| Compound | Case | Theory | Remark | Core-level Zn 2p binding-energy shift (relative to its element's mean in the defect-free film) [eV] |
|---|---|---|---|---|
| a-InGaZnO4 | Zn atom (with a share of the trapped electrons; neighbours O at 1.94, 2.00 and 2.20 Å; nearest metal In at 2.67 Å; 1.86 Å from the defect) at an O vacancy (charge 0; the missing O was bonded to 2 In, 1 Ga and 1 Zn; nearest metals In at 1.8 Å, Zn at 1.9 Å, Ga at 2.2 Å, In at 2.7 Å and Zn at 3.2 Å) | r²SCAN ΔSCF | not checked against measurements; a learned potential made the glass | -0.09 |